DFT results

With ωB97X-D3(BJ), we obtain for the abstraction W(CH3)6(g) + OH(g) → W(CH2)(CH3)5(g) + H2O(g) a r(O–H) for the bond formed in the second product of 0.96 angstrom, a Mayer bond index for the O-H bond formed in the second product of 1.00 and a charge on the oxygen centre in the second product by Hirshfeld partitioning of -0.33 e.